Task: estimate the AFQMC on cohesion (against r²SCAN+rVV10) result for cadmium diarsenide (CdAs2) (I4_122).
Answer: correction by AFQMC to the cohesive energy -0.21 eV per atom

Q: What does AFQMC on cohesion (against r²SCAN) give for Zr3N4 (C2/m)?
A: The correction by AFQMC to the cohesive energy is 0.22 eV per atom.

Task: estimate the AFQMC on cohesion (against r²SCAN) result for BiGeSbO6 (P312).
Answer: correction by AFQMC to the cohesive energy 0.03 eV per atom

Q: What does AFQMC on cohesion (against r²SCAN) give for MgB2C2 (Pnnm)?
A: The correction by AFQMC to the cohesive energy is -0.17 eV per atom.

Q: What does AFQMC on cohesion (against r²SCAN) give for Li3CaCuS3 (R3m)?
A: The correction by AFQMC to the cohesive energy is -0.05 eV per atom.

Q: What does AFQMC on cohesion (against r²SCAN) give for silver aluminate (AgAlO2) (I-42d)?
A: The correction by AFQMC to the cohesive energy is -0.01 eV per atom.

Q: What does AFQMC on cohesion (against r²SCAN) give for chalcopyrite NaPN2?
A: The correction by AFQMC to the cohesive energy is 0.03 eV per atom.

Task: estimate the AFQMC on cohesion (against r²SCAN+rVV10) result for BeGeAs2 (I-42d).
Answer: correction by AFQMC to the cohesive energy -0.14 eV per atom